Computed values

Compound	Space group	System	Functional	Average DOS within approximately ±0.4 eV of the Fermi level [states/eV per atom]
Ti4VAl2C3	R-3m	-	DFT (r2SCAN)	0.352
Nb3Mo4	R3m	neutral Mo-site vacancy (VMo) (next to 7 Mo and 7 Nb), calculated in a cell of 28 atoms	hybrid DFT (HSE06)	0.640
Hf3ZrNb2N6	P-6m2	neutral Hf-site vacancy (VHf) (site 2 of 2), calculated in a cell of 48 atoms	DFT (r2SCAN)	0.332
Zr3N2	R-3c	-	DFT-PBEsol	0.489
NiAlGe	F-43m	Co replacing Ni (CoNi), 1 out of 8	HSE12s	0.283
La6Al2NO	Fm-3m	Zn replacing Al (ZnAl), 1 out of 8	hybrid DFT (HSE06)	0.445
Nb3C2	R-3c	-	r2SCAN+SOC	0.420
RhPt3Zn4	P4/mmm	-	hybrid DFT (HSE06)	0.164
Ti3Cu4Ge2	P31m	neutral Ge on the Cu site (GeCu) (12-fold site), calculated in a cell of 27 atoms	hybrid DFT (HSE06)	0.384
YPt4GaAl2	R-3m	Zn substituting for Ga, 1 in 4	hybrid DFT (HSE06)	0.216
Ta5W6Mo	Immm	neutral W-site vacancy (VW) (next to 2 Mo and 6 Ta), calculated in a cell of 24 atoms	HSE03	0.670
Ta7Mo	Cmmm	-	hybrid DFT (HSE06)	0.985